compound; system; theory; remark; C Bader charge (ground state) [e]; Bader charge on C in the core-hole state, including the charge of the hole [e]
(101) surface of α-cristobalite SiO2 bearing 2.4 trimethylsiloxy and 2.4 OH groups per square nanometer; "surface C atom (bonded to 3 H, and to O of the adsorbate; 0.2 Å below the adsorbate-free surface's top heavy atom) beside reacted O3 (turned into CH3O3 (with CH3 from the slab, on Si)), coverage = 0.61/nm2"; r2SCAN on r2SCAN+rVV10 geometries; "one of several forms of this termination; other products may be lower"; 0.43; -0.62